| Formula | Case | Method | Remark | Result |
|---|---|---|---|---|
| hydrogen-passivated Si(100)-2×1 surface with one H bonded to each dimer Si atom | reaction Si-H* + Al(OMe)3 → Si-Al(OMe)2* + MeOH (ligand exchange on a hydrogen-ended surface), cell area 1.18 nm² | HSE06-D3(BJ)//r2SCAN+rVV10 | not checked against measurements | reactant adsorption energy (negative if bound) -0.69 eV; reaction energy after byproduct desorption, relative to the separated reactants 0.38 eV; reaction energy from isolated reactants to adsorbed products (before desorption) -0.79 eV; energy cost of releasing the product molecule from the surface into the gas phase 1.17 eV |
| amorphous SiO₂ carrying 2.1 O-bound trimethylsilyl groups and 2.1 OH on each square nanometer | etch step (*O)3Si(OSi(CH3)3) + HCl(g) → (*O)3SiCl + Si(CH3)3(OH)(g) (HCl replacing OSi(CH3)3), Si site with initial Si-O bond lengths of 1.59, 1.61, 1.65 and 1.65 Å, cleavage of the 1.59 Å bond, 1.45 nm² surface cell | HSE06-D3(BJ)//r2SCAN+rVV10 with a ωB97M-V cluster correction | not checked against measurements; one patch of a glass that a learned potential made; one site of one small amorphous model | reactant adsorption energy (negative if bound) -0.39 eV; reaction energy ΔEr (free reactants → free products) 0.69 eV; reaction energy from separated reactants to adsorbed products 0.20 eV; energy required to desorb the volatile reaction product 0.49 eV |
| 2×1-reconstructed Ge(001), otherwise Cl-terminated | reaction SiH3CH3(g) → SiH3* + CH3* (dissociative adsorption) at the two atoms of one dimer (bare Ge and bare Ge), 2.56 nm² supercell | HSE06-D3(BJ)//r2SCAN+rVV10 | not checked against measurements | adsorption energy before reaction (negative if bound) -1.04 eV; reaction energy from separated reactants to product -1.92 eV |
| (0001) face of beta-Si₃N₄ bearing 6.0 fluorine atoms and 6.0 NH groups per square nanometer | etch step (*N)2(*NH)SiF + HCl(g) → (*N)(*NH)SiClF + *NH (HCl breaking the Si-N back bond (to *N)), cell area 1.50 nm² | HSE06-D3(BJ)//r2SCAN+rVV10 | not checked against measurements | reactant adsorption energy (negative if bound) -0.28 eV; product energy relative to the separated reactants 1.39 eV; ΔE_rxn (separated reactants → product, best site found) 0.57 eV |